First-principles data

r²SCAN-D4//ωB97X-D3(BJ) gives gaseous RuOBr4 (name: tetrabromooxoruthenium) (remark: not checked against measurements) an ionisation energy (vertical) of 9.07 eV, an adiabatic ionization energy (rearranged cation) of 9.39 eV, a vertical electron affinity (VEA) of 3.42 eV, an adiabatic EA of 4.12 eV and a first VDE of the corresponding monoanion of 4.27 eV.

HISS gives oxygen vacancy (V_O) in amorphous indium zinc oxide with In:Zn = 5:1 (structure 4, 174 atoms per cell, E_F = E_C, μ = ½E(O2)) (remark: a learned potential made the glass; not checked against measurements) a lowest defect formation energy over all sites, charge state +2 of 2.16 eV and a lowest defect formation energy over all sites, charge state 0 of 2.33 eV.

RPBE//r²SCAN+rVV10 predicts that the reaction Cu* + WF6(g) → [1 W in Cu's place, with 4 F adsorbed]* + CuF2(g) at a top Cu atom (originally bonded to 3 O) on bare CuO(111) (1.39 nm² cell) (remark: not checked against measurements; its electronic state is in doubt; r2SCAN+rVV10 distorts this crystal's cell) has a reaction energy ΔE of the surface conversion of 0.97 eV.

ωB97M-V//ωB97X-D3(BJ) predicts that the gas-phase ion-pair formation e⁻ + ZnPh → Zn⁺ + Ph⁻ + e⁻ (remark: not checked against measurements) has a minimum energy thermochemically required for the reaction at 0 K of 9.34 eV.

scalar-relativistic MP2 gives the sodium–argon neutral-atom pair in isolation (lowest-energy state found, with respect to the isolated atoms) (remark: not checked against measurements) an interatomic potential at 0.4 Å of 963.9 eV, an interatomic potential at 0.45 Å of 732.2 eV, an interatomic potential at 0.5 Å of 545.0 eV, an interatomic potential at 0.6 Å of 306.8 eV, an interatomic potential at 0.7 Å of 184.1 eV and an interatomic potential at 0.8 Å of 118.0 eV.

r²SCAN predicts that an O atom (bonded to 1 In, 1 Ga and 1 Zn; 3.12 Å from the defect) at an O vacancy (charge 0; the missing O was bonded to 3 In; nearest metals In at 1.9 Å, In at 2.0 Å, In at 2.1 Å, Zn at 2.9 Å and Ga at 3.4 Å) in a-InGaZnO4 model prepared by cooling at 3 K/ps (remark: not checked against measurements; a learned potential made the glass; with the core hole its sign may differ) has an initial-state oxygen 1s core-electron binding energy minus its mean value in the film without defects of -0.09 eV and an initial-state ΔBE(O 1s) vs. the same atom without the defect of 0.27 eV.

r²SCAN+rVV10 predicts that a free-standing (-111) slab of monoclinic (P21/c) Hf0.5Zr0.5O2 with 6 cation layers (Hf and Zr in alternate planes, bare, doped with 1 La for Hf and 1 interstitial H per 44 Å² cell, dopants in the second cation layer) (remark: not checked against measurements) has an energy of solution of hexagonal La2O3 with uptake of H2O and formation of monoclinic HfO2 of 0.795 eV per La and a ΔE_vac(doped) − ΔE_vac(undoped) with ΔE_vac taken as dopant-side face minus far face of 0.58 eV.

HSE06 on r²SCAN geometries predicts that an O atom (bonded to 2 In and 1 Ga; 3.45 Å from the defect) at an O vacancy (charge 0; the missing O was bonded to 4 In; nearest metals In at 1.7 Å, In at 1.9 Å, In at 2.4 Å, In at 2.7 Å and In at 3.6 Å) in amorphous phase of In-Ga-Zn-O with 2:1:1 cation stoichiometry (remark: such values missed their lab check; a learned potential made the glass) has a ¹⁷O QCC (C_Q) of 4.93 MHz.

PBEsol gives B at the Σ7 (321)[-111] symmetric tilt grain boundary in bcc Mo (one solute atom per 0.93 nm²) (remark: only its sign in r2SCAN was checked against measurements) a Rice-Wang change in cleavage work per impurity atom (negative when embrittling), impurity left in place on cleavage of 0.82 eV.

PBEsol gives an aluminum interstitial (Al_i) in gold dialuminide (AuAl2) [Fm-3m, #225] (remark: not checked against measurements) a defect formation energy (effective), E_f^eff, for the on-stoichiometry crystal at 300 °C of 1.31 eV.

LDA predicts that HfO2:Ba (Pca2₁, 6.25% cation-site substitution, 3.12% of O sites vacant for charge balance) (film orientation (001), biaxial strain 0%, alloy model: one Hf30Ba2O62 SQS, domain state: single, tensor axes: 1 = long axis, 3 = P direction from the fluorite reference) (remark: not checked against measurements) has a substrate-clamped piezoelectric constant d33,f in the out-of-plane direction of -4.70 pm/V.

r²SCAN+rVV10 gives the band of the rock of CH3 bonded to Si (the highest in wavenumber of 3 such; 3 modes per cell) at the reacting site after the step SiMe3(NMe2) → SiMe3* + NMe2* on bare monoclinic HfO2 (-111) slab (slab model with a cell area of 1.3 nm²) (remark: not checked against measurements; the product may have lower forms) an I_IR per cell (E ⊥ surface) of 5.7 km/mol.

r²SCAN with HSE06 band edges + a hydrogenic model with r²SCAN's band mass gives zinc-site yttrium (YZn) in zinc blende ZnSe [F-43m, #216] (remark: the host's gap may be too narrow; this method missed its lab check) a (0/+) defect level above the top of the valence band of 2.40 eV and a (0/+) defect level below the bottom of the conduction band of 0.02 eV.

r²SCAN gives Gd,Ta co-doped antipolar orthorhombic Pbca HfO2 with 6.25% Gd and 6.25% Ta on the cation sites (fully relaxed Hf28Gd2Ta2O64 supercell, one special quasi-random structure) (remark: not checked against measurements) a relative energy with respect to the ferroelectric Pca2_1 phase of -15.4 meV per formula unit.

HSE06 (relaxed in HSE06) predicts that N_O in amorphous In-Ga-Zn-O (In:Ga:Zn = 2:2:1) (E_F at the CBM, chemical potentials referenced to ½N2 and ½O2) (remark: a learned potential made the glass; not checked against measurements, and a related check on crystals missed) has a standard deviation of the formation energy over sites, charge state +1 of 0.39 eV, a standard deviation of the formation energy over sites, charge state 0 of 0.19 eV and a standard deviation of the formation energy over sites, charge state -1 of 0.31 eV.

scalar-relativistic r²SCAN gives an isolated pair of neutral Cr and Br atoms (lowest electronic state found, head-on collision, by centre-of-mass energy) (remark: not checked against measurements) a minimum approach distance at an energy of 1 eV of 1.751 Å, a minimum approach distance at an energy of 3 eV of 1.678 Å, a minimum approach distance at an energy of 10 eV of 1.519 Å, a minimum approach distance at an energy of 30 eV of 1.303 Å, a minimum approach distance at an energy of 100 eV of 1.032 Å and a minimum approach distance at an energy of 300 eV of 0.796 Å.

rev-vdW-DF2//r²SCAN+rVV10 gives the etch step (*O)3SiF + CF4(g) → (*O)2SiF2 + *OCF3 (CF4 breaking the Si-O back bond) on amorphous SiO2 with 4.1 OH per nm² (at the Si that starts bonded to F at 1.56, O at 1.61, O at 1.62 and O at 1.63 Å, whose 1.63 Å bond breaks, 1.45 nm² cell) (remark: r2SCAN+rVV10 missed its lab check on barriers; one patch of a glass that a learned potential made; one site of one small amorphous model; the surface is metastable, as it has a lower form) a barrier height ΔE‡ above the adsorbed pre-reaction complex of 2.88 eV, a transition-state energy minus the sum of the isolated reactant energies of 2.36 eV, a reverse barrier of 4.00 eV and a largest energy rise from any state to a later one on the reaction profile (overall barrier) of 2.88 eV.

harmonic transition-state theory on RPBE//rev-vdW-DF2 predicts that the reaction SiH(CH3)3* → Si(CH3)3* + H* on Cu(111) has a common logarithm of the rate constant of the back reaction in s⁻¹ per site, at 300 °C and unit coverages of 9.9 and a log10 of the reaction probability per gas-surface collision at 300 °C of -9.5.

optB88-vdW//r²SCAN+rVV10 gives the reaction O-H* + Ru(PhEt)(Et-chd) → O-Ru(Et-chd)(PhEt·H)* (Ru(PhEt)(Et-chd) = (1-ethyl-1,4-cyclohexadiene)(ethylbenzene)ruthenium) on Cu2O(100) slab with 5.6 bridge-bonded OH per nm² (native Cu oxide model) (1.43 nm² periodic slab model) (remark: r2SCAN+rVV10 missed its lab check on barriers; a lower path may exist) a transition-state level, with the zero of energy at the separated reactants of 0.43 eV.

r²SCAN gives an O atom (bonded to 3 In and 1 Ga; 3.33 Å from the defect) at an O vacancy (charge +2; the missing O was bonded to 3 In and 1 Ga; nearest metals Ga at 1.9 Å, In at 2.3 Å, In at 2.5 Å, In at 2.5 Å and In at 3.4 Å) in In-Ga-O in the amorphous phase (In:Ga at. ratio 3:1) (remark: such values missed their lab check; a learned potential made the glass; includes a lasting rearrangement of the glass) a ¹⁷O QCC (C_Q) of 2.38 MHz and an asymmetry parameter η of the electric field gradient tensor of 0.75.

rev-vdW-DF2 gives CHCH(O)CHC adsorbed on Ru(0001) a Bader charge on the adsorbate (net) of -1.33 e, a work-function difference between the surface with and without the adsorbate, one adsorbate per 1.02 nm² of -0.43 eV and a harmonic ν_max of the adsorbate of 3051 1/cm.

HSE06 on r²SCAN geometries predicts that an O atom (bonded to 1 In and 3 Ga; 2.76 Å from the defect) at an O vacancy holding one H (charge +1; as H on metal; the missing O was bonded to 1 In and 2 Ga; nearest metals Ga at 1.7 Å, In at 2.0 Å, Ga at 2.8 Å, Ga at 2.9 Å and Ga at 3.3 Å) in amorphous In-Ga-Zn oxide (In:Ga:Zn = 2:3:1) (remark: such values missed their lab check; a learned potential made the glass) has a ¹⁷O QCC (C_Q) of 3.54 MHz.

rev-vdW-DF2 predicts that CH3CHNC(CH3)NC(CH2)CH3* on the Ni-terminated δ-Ni2Si(100) surface (axes b < a < c) (remark: this method missed its lab check on binding energies) has a ΔG_ads (harmonic approximation, 200 °C, 10 Pa) of -1.42 eV, a ΔG_ads (harmonic approximation, 300 °C, 10 Pa) of -1.08 eV and a ΔG_ads (harmonic approximation, 400 °C, 10 Pa) of -0.73 eV.

HSE06 on r²SCAN+rVV10 geometries gives polar orthorhombic (Pca21) HfO2 with Y on 6.25% of the cation sites and compensating vacancies on 1.56% of the O sites ((111) film at -2% biaxial strain, one quasi-random Hf30Y2O63 cell) (remark: not checked against measurements) a theoretical band gap (counting any defect levels) of 4.88 eV.